Simulation summary

- first intermediate in the aqueous cleavage of the Si-O bond of Si(OSiH3)2F-OSiH3 (a cluster model of SiO2) by water (helped by H2SO4), 3 further explicit waters, etchant at 1 mol/L, its parts already together, associative path; at this point: adduct: B3LYP-D4/C-PCM silicon–oxygen separation along the bond to the leaving group 1.642 Å
- GeI3⁺ formation from gaseous GeClI3⁺ by neutral loss of Cl: ωB97M-V//ωB97X-D3(BJ) (remark: not checked against measurements) energy of dissociation at 0 K 1.81 eV
- In2O3 (amorphous), O atom (neighbours In at 2.09 Å (which has 4 O), In at 2.12 Å (5 O), In at 2.20 Å (7 O), In at 2.54 Å (5 O); 2.68 Å from the defect) at interstitial H (charge -1; as H on metal; nearest metals In at 1.9 Å, In at 1.9 Å, In at 2.7 Å, In at 2.7 Å and In at 3.4 Å): LAK ΔSCF on r²SCAN geometries (remark: not checked against measurements; a learned potential made the glass; usually not the lowest form at this charge; includes a lasting rearrangement of the glass; without the cell's charged background, about 0.2 eV higher per unit of positive charge) O 1s XPS binding energy shift vs. the mean over O atoms in the defect-free film -0.04 eV
- amorphous Si3N4 with 4.3 NH2 and 4.3 NH per 100 Å² of surface, reaction N-H* + Ru(EtCp)2 → N-Ru(EtCp)* + EtCpH (Ru(EtCp)2 = bis(ethylcyclopentadienyl)ruthenium) at a full inhibitor layer of hexafluoroacetylacetone (enol) (bound by Hhfac + NH2* → C5HO2F6* + NH3; 1.7 per nm²), 1.16 nm² cell: HSE06-D3(BJ)//r²SCAN+rVV10 (remark: not checked against measurements; its edge-sharing tetrahedra may be unusually reactive; one patch of a glass that a learned potential made; the slab has a lower form) TS energy relative to separated reactants 2.89 eV, ΔE‡ (from the adsorbed state) 3.47 eV, transition-state energy difference between the inhibited and uninhibited surfaces (inhibited − uninhibited, each at its best site) 1.21 eV, energy change of reaction from isolated reactants to adsorbed products 2.33 eV, ΔE_rxn (separated reactants → separated products) 3.46 eV
- hydroxylated m-ZrO2(-111) with 4.5 bridging OH/nm², reaction [C4H10O3P]H* + MoO2Cl2 → [C4H10O3P]MoOCl2(OH)* at a full inhibitor layer of butylphosphonic acid (bound by BuPO3H2 + OH* → PC4H10O3* + H2O; 4.5 per nm²), less one molecule per cell,, 1.33 nm² cell: rev-vdW-DF2//r²SCAN+rVV10 (remark: not checked against measurements; an unconfirmed saddle; the reference layer relaxed to a lower form) TS energy relative to separated reactants 0.72 eV, ΔE‡ (from the adsorbed state) 1.24 eV
- organosilicate glass (SiCOH) with two methyl groups to three Si (modelled as Si27C18O45H54), reaction Si-O + H2O → Si-OH + H-O of one molecule with one Si-O bond, at one 1.61 Å bond picked as typical, with the attacked Si bonded to 4 O, and the leaving O to 2 Si at an angle of 145° to the bond, before the molecule comes: r²SCAN+rVV10 (remark: the glass is a bond-switching model) Bader charge on the attacked Si atom 3.27 e, AIM charge on the departing oxygen atom -1.64 e
- the aqueous conversion of [NbO2(OH)3]²⁻ (trigonal bipyramidal, singlet) to [NbO(OH)5]²⁻ (octahedral, singlet), balanced by liquid water: ωB97M-V/SMD//B3LYP-D4 with 12 explicit outer waters and a learned potential's vibrations (remark: not checked against measurements; unsure by about 10 kJ/mol) standard Gibbs free energy change at 25 °C 22.0 kJ/mol
- reaction [Sn(OH)6]²⁻ + C2H4O2 ⇌ [Sn(C2H3O2)(OH)5]²⁻ + H2O in aqueous solution, ligand, in any protonation state: acetate: LC-ωPBE-D3(BJ)/SMD//B3LYP-D4 with no outer waters (remark: not checked against measurements, and ωB97M-V/SMD's mean absolute error on binding constants is 8.1 log units) log K value for the reaction at 25 °C 5.5